We ran r2SCAN on Li₅Sr₂Al₅ (P-6m2, #187) (spin-orbit: if heavy) and found that its logarithmic mean energy of the phonons that couple in r2SCAN, with any correction for spin-orbit coupling is 18.8 meV and its product of λ and the phonons' mean square energy in r2SCAN, with any correction for spin-orbit coupling is 169 meV².
We ran r2SCAN on BaSr2Ga4 (Immm) and found that its density is 4.63 g/cm³, its energy above competing phases is 31 meV/atom, its cohesive energy is 2.94 eV/atom and its states at Fermi level is 0.75 per eV per atom.
We ran r2SCAN on Mn₆Fe₇ (R-3m, #166) (wavelength: 633, thickness: 10) and found that its least plasma energy over polarisations is 0.86 eV, its ratio of the second-greatest to the greatest of the three principal plasma energies is 1, its reflectance at 633 nm is 61 %, its plasmonic quality −ε1/ε2 at 633 nm is 0.13, its lightness L* is 81 and its redness a* is 1.
When CoNb₃Se₆ (P6₃22, #182) is calculated with r2SCAN, the calculated band gap is 0.00 eV.